First-principles data

Within r2SCAN, an In atom (bonded to 5 O at 2.05 to 2.26 Å) in a-InGaZnO (In:Ga:Zn = 10:1:1) (quenched sample no. 2, free of defects) (remark: such values missed their lab check, which had only other elements; a learned potential made the glass) is found to have a ¹¹⁵In NQCC (C_Q) of -231 MHz and an electric-field-gradient (EFG) asymmetry η of 0.21.

Interstitial C in monoclinic HfO2 in P21/c (net spin 0 μB at charge +4 and 1 μB at charge +3, in a metastable form at charge +4) was studied in HSE06 (remark: one charge is never the lowest (negative U); other motions may carry the capture; such barriers missed their lab check, and real ones can be far lower), where its E$_{b}$ (Marcus), electron capture, q = +4 equals 0.13 eV.

Within HSE06, C on N's site next to Li on Al's site in wurtzite AlN in P63mc (in its lowest form at each charge) (remark: the pair may not be bound; not checked against measurements) is found to have a lowest principal value of the force dipole tensor at defect charge q = -3, Fermi level at the top of the valence band (positive when it dilates the crystal) of -10.9 eV, an intermediate principal component of the defect elastic dipole in charge state -3, Fermi energy at the valence-band maximum, positive for a defect that expands the host of 27.6 eV and a largest principal value of the elastic dipole tensor in charge state -3 with the Fermi level at the VBM (positive for lattice expansion) of 27.6 eV.

Within r²SCAN+rVV10, (La, Li) co-doped anatase TiO$_{2}$ (1 La_Ti + 1 Li_i in 8 f.u.) (most stable configuration found, fully relaxed cell, P1 symmetry, ideal anatase axes with a ≤ b) (remark: not checked against measurements; the cell is polar, so this may be a frozen ferroelectric's response; includes local shifts around the defects) is found to have an ionic polarisation using formal charges of 12.2 μC/cm2.

the gas-phase reaction Al(CH3)3 + SiH(OSiH3)3 → AlH(CH3)2 + Si(CH3)(OSiH3)3 (second reactant: a molecular model of a hydride; surface modeled: silica) was studied in transition-state theory with Eckart tunneling on PW6B95-D3(BJ)//ωB97X-D3(BJ) (remark: not checked against measurements), where its log10 rate constant (cm3 molecule-1 s-1, 100 °C, high-P limit) equals -26.3, its log10 rate constant (cm3 molecule-1 s-1, 200 °C, high-P limit) equals -24.2, its log10 rate constant (cm3 molecule-1 s-1, 300 °C, high-P limit) equals -22.7 and its log10 rate constant (cm3 molecule-1 s-1, 400 °C, high-P limit) equals -21.6.

Within TASK on r²SCAN geometries, Cd-doped InAs (F-43m, 6.25% of In sites substituted, 1.1×10²¹ cm⁻³) (periodic dopant array, charge state q = 0, cell fixed to the undoped r2SCAN+rVV10 lattice, no SOC) (remark: not checked against measurements) is found to have a distance of E$_{F}$ below the VB edge (undoped host, equal number of holes, jellium countercharge) of 0.290 eV.

Within RPBE//r²SCAN+rVV10, the etch step *AlH + *H → AlH2(g) (the Al is an adatom, and takes H from the terrace) on Al(111) with its terrace covered by 0.9 H per nm² (1.10 nm² supercell) (remark: not checked against measurements; the open-shell product is less sure) is found to have a product desorption energy of 1.97 eV.

Within ωB97M-V//ωB97X-D3(BJ), gaseous Sn(SiH3)4 (name: tetrakis(silyl)tin) (remark: not checked against measurements) is found to have a vertical IP of 9.23 eV, a first adiabatic ionization energy of 8.38 eV, an AEA of 0.52 eV and a vertical electron detachment energy of the anion of 1.76 eV.

The recoil ejection of F from the surface of Si(100)-(2×1) surface with all dimers doubly occupied by F (one per dimer atom) (F knocked outward at 0° to the surface normal, no atom higher, 1 F-Si bond to the substrate, 1.18 nm² supercell at 0 K) was studied in r²SCAN molecular dynamics (remark: this method missed its lab check on differences between elements' cohesive energies; from the kinematics of one elastic head-on hit from behind, so not a sputtering threshold), where its minimum incident He ion energy to reach the recoil threshold equals 11.8 eV, its minimum incident Ne ion energy to reach the recoil threshold equals 6.79 eV, its minimum incident Ar ion energy to reach the recoil threshold equals 7.76 eV, its minimum incident Kr ion energy to reach the recoil threshold equals 11.3 eV, its minimum incident Xe ion energy to reach the recoil threshold equals 15.4 eV and its lowest primary electron energy able to impart the threshold recoil equals 55.7 keV.

Within harmonic transition-state theory on RPBE//rev-vdW-DF2, the reaction Rh(C2H4)2(acac)* → Rh(C2H4)(acac)* + C2H4* on Rh(111) (acac: acetylacetonate) (remark: it probably has a faster way to split; DFT didn't follow the whole path) is found to have a base-10 logarithm of the per-site reverse rate constant in s⁻¹ at 300 °C and unit coverages of 5.0 and a log10 of the reactive sticking coefficient at 300 °C of -15.3.

Within ωB97M-V/C-PCM//B3LYP-D4, the wet-etch step in which HF in water breaks the In-P bond of the InP cluster model In(OH)$_{2}$(H$_{2}$O)-PH$_{2}$ (no further explicit waters, etchant at 1 mol/L, a path on which the metal first binds the new group) (remark: this method missed its lab check; includes the metal's uptake of water; the metal may hold too few waters) is found to have a Gibbs energy ΔG of the post-reactive complex relative to the reactants at infinite separation (25 °C) of 6.7 kJ/mol.

Within r2SCAN, an O atom (bonded to 2 Ga and 1 Zn; to 1 In, 2 Ga and 1 Zn without the defect; 2.39 Å from the defect) at an O vacancy holding one H (charge +1; as H on metal; the missing O was bonded to 2 In and 2 Ga; nearest metals Ga at 2.1 Å, In at 2.2 Å, In at 2.2 Å, Ga at 2.4 Å and In at 3.5 Å) in a-InGaZnO (In:Ga:Zn = 3:2:1) (remark: not checked against measurements; a learned potential made the glass; without the cell's charged background, about 0.2 eV higher per unit of positive charge; with the core hole its sign may differ) is found to have an initial-state chemical shift of the O 1s binding energy from its mean in the defect-free film of 0.46 eV and a change in the atom's initial-state O 1s binding energy on introducing the defect of 0.31 eV.

Within transition-state theory on optB88-vdW//r²SCAN+rVV10, the reaction Hf(NMe2)4 → Hf(NMe2)3* + NMe2* (Hf(NMe2)4 = tetrakis(dimethylamido)hafnium) on Mo(110), with half a layer of O in threefold hollows (2×1) (1.12 nm² cell, gas at 10 Pa) (remark: r2SCAN+rVV10 missed its lab check on sticking probabilities; from a constrained structure, not a true saddle; the adsorbed molecule has a nearly broken bond; with estimated vibrations) is found to have a decadic logarithm of the rate coefficient in s⁻¹ for reaction out of the adsorbed state at 250 °C of -17.9.

POF$_{3}$* → PF$_{3}$* + O* on Ir(111) was studied in harmonic transition-state theory on r²SCAN+rVV10//rev-vdW-DF2 (remark: the same calculation in rev-vdW-DF2 missed its lab check on barriers), where its log10(k$_{f}$/s⁻¹) at 200 °C equals 12.4, its log10(k$_{f}$/s⁻¹) at 300 °C equals 12.5, its log10(k$_{f}$/s⁻¹) at 400 °C equals 12.6, its base-10 logarithm of the per-site reverse rate constant in s⁻¹ at 300 °C and unit coverages equals 5.0 and its log10 of the reactive sticking coefficient at 300 °C equals -0.1.

Within LAK on r²SCAN geometries, a Ga atom (neighbours O at 1.79, 1.87, 1.89 and 2.01 Å; nearest metal Zn at 2.77 Å; 2.5 Å from the defect) at an O vacancy (charge +2; the missing O was bonded to 3 Ga; nearest metals Ga at 2.5 Å, Ga at 2.7 Å, Ga at 3.3 Å, Zn at 3.3 Å and Zn at 3.4 Å) in a-InGaZnO (In:Ga:Zn = 1:2:1) (remark: such values missed their lab check; a learned potential made the glass; includes a lasting rearrangement of the glass; the sign means little, as η is near 1) is found to have a ⁷¹Ga quadrupole coupling constant (C_Q) of -28.8 MHz and an electric-field-gradient (EFG) asymmetry η of 0.91.

an unsupported (001) nanosheet comprising 2 cationic layers of m-Hf$_{0.5}$Zr$_{0.5}$O$_{2}$ (P21/c) (interleaved Hf and Zr atomic planes, adsorbate-free) was studied in r²SCAN+rVV10 (remark: not checked against measurements; it may have no barrier to the lower form; only metastable), where its ⟨d$_{M}$–O⟩ for μ_2-O at the higher-E$_{vac}$ surface equals 2.04 angstrom, its avg. O Bader charge (bound to 2 cations, higher-E$_{vac}$ face) equals -1.28 e, its ⟨d$_{M}$–O⟩ for μ_3-O at the higher-E$_{vac}$ surface equals 2.03 angstrom, its avg. O Bader charge (bound to 3 cations, higher-E$_{vac}$ face) equals -1.28 e, its ⟨d$_{M}$–O⟩ for μ_4-O at the higher-E$_{vac}$ surface equals 2.21 angstrom and its avg. O Bader charge (bound to 4 cations, higher-E$_{vac}$ face) equals -1.34 e.

Within r²SCAN+rVV10, single Co atom on free-standing monolayer 1H-WS$_{2}$ with one S of the top layer substituted by O (remark: not checked against measurements) is found to have an activation energy for passing through the sheet from above, starting from the landing site of 3.53 eV and a bottom-to-top penetration barrier (E$_{b}$) from the as-landed adsorbed state of 3.80 eV.

Within PBE0-D3(BJ)//ωB97X-D3(BJ), the SnCl$_{2}$ + H⁺ + 2e⁻ channel in the electron ionization of gas-phase SnHCl$_{2}$ (remark: not checked against measurements) is found to have a thermodynamic threshold (T = 0 K) of 14.66 eV.

Within B2GP-PLYP-D3(BJ)//ωB97X-D3(BJ), the gas-phase dissociation HfCp2Cl → HfCp2 + Cl (remark: not checked against measurements; a ground state's spin is unsure) is found to have a bond cleavage energy at 0 K of 5.50 eV.

Within PW6B95-D3(BJ)//ωB97X-D3(BJ), the homogeneous gas-phase silylation step SnCl$_{4}$ + SiHCl$_{3}$ → Sn(SiCl$_{3}$)Cl$_{3}$ + HCl (remark: not checked against measurements) is found to have an activation enthalpy ΔH‡ at 298 K for the singlet pathway from isolated reactants of 207.6 kJ/mol.

A Ga atom (with a share of the trapped electrons; neighbours O at 1.93, 1.96 and 2.09 Å; nearest metal Ga at 2.57 Å; 3.83 Å from the defect) at an O vacancy holding one H (charge -1; as H on metal; the missing O was bonded to 3 Ga; nearest metals Ga at 1.8 Å, Ga at 1.9 Å, Ga at 2.4 Å, Ga at 3.3 Å and Ga at 3.6 Å) in glassy Ga$_{2}$O$_{3}$ was studied in HSE06 on r²SCAN geometries (remark: such values missed their lab check; a learned potential made the glass; metals trap two of the electrons, and in HSE06 such forms are almost never as stable as charge +1), where its ⁷¹Ga quadrupole coupling constant (C_Q) equals -31.4 MHz and its electric-field-gradient (EFG) asymmetry η equals 0.55.

N-covered tetragonal WSi$_{2}$(112) surface with Si termination (atomic N adlayer) (supercell area of 1.24 nm²) was studied in optB88-vdW//rev-vdW-DF2 (remark: not checked against measurements), where its E$_{f}$ per adsorbate at 0.8 nm⁻² (average, referenced to N$_{2}$(g)) equals -1.01 eV and its E$_{f}$ per adsorbate at 2.4 nm⁻² (average, referenced to N$_{2}$(g)) equals -1.10 eV.

Within r²SCAN with semicore states, an O atom (bonded to 2 In and 1 Ga at 1.81 to 2.21 Å) in a-InGaZnO (In:Ga:Zn = 2:2:1) (quenched sample no. 6, free of defects) (remark: such values missed their lab check; a learned potential made the glass) is found to have a ¹⁷O quadrupole coupling C_Q (eQV_zz/h) of 5.02 MHz.

Al(iPr-amd)(CH$_{3}$)$_{2}$ on the Al/Co-terminated CoAl(110) surface (iPr-amd: N,N'-diisopropylacetamidinate) was studied in RPBE//rev-vdW-DF2 (remark: the same calculation in rev-vdW-DF2 missed its lab check), where its adsorbate binding energy (negative = attractive) equals 1.24 eV and its energy of formation from Al(s), CH$_{4}$(g), NH$_{3}$(g) and H$_{2}$(g) equals 9.84 eV.